Q: What does r2SCAN+rVV10 give for C10H10Cl2N2S2Zn (C2/c)?
A: The mean N Bader volume is 12.9 Å^3, the mean H Bader volume is 5.4 Å^3, the mean Zn Bader volume is 12.5 Å^3, the mean C Bader volume is 10.1 Å^3, the mean S Bader volume is 29.6 Å^3 and the mean Cl Bader volume is 34.7 Å^3.